DFT results

At the r2SCAN0 level, substitutional Sb on the Si site in wurtz-stannite Cu2CdSiS4 (1 in 4) shows a theoretical energy gap between occupied and unoccupied states of 1.605 eV, a total spin moment ms of the cell of 1 Bohr magnetons and a largest on-site spin moment of 0.220 Bohr magnetons.
At the PBE0 level, substitutional Zn on the Ga site (site 1 of 2) in MnGa2S3Te [P1] (1 in 10) shows a theoretical energy gap between occupied and unoccupied states of 1.647 eV, a total spin moment ms of the cell of 24 Bohr magnetons and a largest on-site spin moment of 4.485 Bohr magnetons.
According to DSH, Hf substituting for Lu in FrLuS2 [P63/mmc] (1 in 8) has a theoretical energy gap between occupied and unoccupied states of 0.000 eV.
According to DFT-LDA, HgPo [P3121] has a theoretical energy gap between occupied and unoccupied states of 0.000 eV.
According to DFT-LDA, substitutional Zn on the Si site in FeSi-type RuSi [P213] (1 in 16) has a theoretical energy gap between occupied and unoccupied states of 0.000 eV.
According to hybrid DFT (HSE06), substitutional Zn on the Nb site in ilmenite LiNbO3 (25% Zn) has a theoretical energy gap between occupied and unoccupied states of 1.874 eV, a total spin moment ms of the cell of 3 Bohr magnetons and a largest on-site spin moment of 0.898 Bohr magnetons.
At the DFT (r2SCAN) level, In7RuSb8 [P-4m2] (far pair) shows a theoretical energy gap between occupied and unoccupied states of 0.000 eV.
At the hybrid DFT (HSE06) level, a neutral As interstitial in Ta2Nb2As5P3 [Cm] (36-atom cell) shows a theoretical energy gap between occupied and unoccupied states of 0.000 eV.
According to DFT (r2SCAN), Si substituting for Te in Cu2HgSnTe4 [I-42m] (1 in 16) has a theoretical energy gap between occupied and unoccupied states of 0.000 eV.
According to rev-vdW-DF2, Hf3Se4Te2 [C2/m] has a theoretical energy gap between occupied and unoccupied states of 0.000 eV.
According to DFT (PBEsol), N substituting for O (next to 2 Hf and 1 Sn) in HfSnO4 [Pmn21] (6.25% N) has a theoretical energy gap between occupied and unoccupied states of 0.505 eV.
According to DFT (PBEsol), substitutional In on the Ge site (site 2 of 5) in SnGe5Se3Te3 [Cm] (6.67% In) has a theoretical energy gap between occupied and unoccupied states of 0.000 eV and a theoretical largest spacing between adjacent energy levels near the Fermi level of 0.208 eV.